DFT results

1T-SnSe2 in P-3m1, +3% uniaxial strain along [11-20] / PET-OMat-S+D3(BJ) (machine-learned potential) (remark: doubtful: it relaxed to a cell whose proportions differ from the given one's by over 8%) / energy relative to the unstrained structure 4.067 meV/atom / stress along the uniaxial loading direction (positive for tension) 1.832 GPa
beta-HfMo2O8 in C2/c, +1.5% uniaxial strain along [100] / PBEsol / energy relative to the unstrained structure 0.805 meV/atom / stress along the uniaxial loading direction (positive for tension) 1.384 GPa
B2BaMgO5 in C2, no. 5, +1% biaxial strain parallel to (100) / r2SCAN+D3(BJ) / energy relative to the unstrained structure 0.913 meV/atom / average of the two in-plane principal stresses (tension taken as positive) 1.123 GPa
wurtzite BP, uniaxially strained by -3.6% along [0001] / LDA / energy relative to the unstrained structure 23.43 meV/atom / stress along the uniaxial loading direction (positive for tension) -18.87 GPa